DFT results

When radium protactinium nitride (RaPa$_2$N$_4$) (Fd$\bar{3}$m, No. 227) is calculated with HSE06 hybrid DFT, the calculated least direct gap is 3.39 eV, the calculated band gap with spin-orbit coupling is 3.10 eV and the calculated least direct gap with spin-orbit coupling is 3.10 eV.
We ran HSE06 hybrid DFT on potassium radium iridium oxide (K$_2$RaIrO$_4$) (I$\bar{4}$m2, No. 119) and found that its calculated least direct gap is 2.35 eV.
We ran HSE06 hybrid DFT on C$_8$H$_8$Cl$_2$N$_4$ (P$\bar{1}$, No. 2) and found that its calculated least direct gap is 4.11 eV and its calculated band gap with spin-orbit coupling is 4.11 eV.
When rubidium magnesium bromide (Rb$_3$Mg$_2$Br$_7$) (Cmmm, No. 65) is calculated with HSE06 hybrid DFT, the calculated least direct gap is 4.73 eV and the calculated band gap with spin-orbit coupling is 4.43 eV.
When radium lead selenide (Ra$_2$PbSe$_3$) (Immm, No. 71) is calculated with HSE06 hybrid DFT, the calculated least direct gap is 2.51 eV, the calculated band gap with spin-orbit coupling is 2.14 eV and the calculated least direct gap with spin-orbit coupling is 2.16 eV.
When zinc manganese aluminum selenide (ZnMnAl$_4$Se$_8$) (P$\bar{4}$, No. 81) is calculated with HSE06 hybrid DFT, the calculated least direct gap is 3.32 eV.
When ordered ZnTe$_{0.25}$Se$_{0.5}$S$_{0.25}$ (I$\bar{4}$2m, No. 121) is calculated with HSE06 hybrid DFT, the calculated least direct gap is 2.41 eV, the calculated band gap with spin-orbit coupling is 2.27 eV and the calculated least direct gap with spin-orbit coupling is 2.27 eV.
When C2H12N2O7P2 (P-1) is calculated with HSE06 hybrid DFT, the calculated least direct gap is 7.61 eV and the calculated band gap with spin-orbit coupling is 7.54 eV.
When calcium bismuth manganese oxide (Ca$_2$BiMnO$_6$) (P2$_1$/m, No. 11) is calculated with r2SCAN+U, the calculated least direct gap is 0.85 eV and the calculated band gap with spin-orbit coupling is 0.55 eV.
We ran HSE06 hybrid DFT on MgSn(BO3)2 (R-3) and found that its calculated least direct gap is 5.93 eV, its calculated band gap with spin-orbit coupling is 5.84 eV and its calculated least direct gap with spin-orbit coupling is 5.93 eV.
When C12H14Cl2N2Sn (P21/c) is calculated with r2SCAN+rVV10, the calculated least direct gap is 2.79 eV and the calculated band gap with spin-orbit coupling is 2.75 eV.
When C2H12FN6O3P (Cm) is calculated with HSE06 hybrid DFT, the calculated least direct gap is 6.55 eV and the calculated band gap with spin-orbit coupling is 6.50 eV.
We ran r2SCAN meta-GGA on barium silver scandium sulfide (BaAgScS$_3$) (P2$_1$/m, No. 11) and found that its calculated least direct gap is 1.17 eV.
We ran HSE06 hybrid DFT on RhSbO$_4$ (P2$_1$/c, No. 14) and found that its calculated least direct gap is 2.49 eV, its calculated band gap with spin-orbit coupling is 2.41 eV and its calculated least direct gap with spin-orbit coupling is 2.49 eV.
We ran HSE06 hybrid DFT on CaN$_2$F$_2$ (C2/m, No. 12) and found that its calculated least direct gap is 8.58 eV and its calculated band gap with spin-orbit coupling is 8.46 eV.
We ran HSE06 hybrid DFT on cesium rubidium tin bromide (Cs$_2$RbSn$_2$Br$_7$) (I4/mmm, No. 139) and found that its calculated least direct gap is 1.34 eV, its calculated band gap with spin-orbit coupling is 1.11 eV and its calculated least direct gap with spin-orbit coupling is 1.11 eV.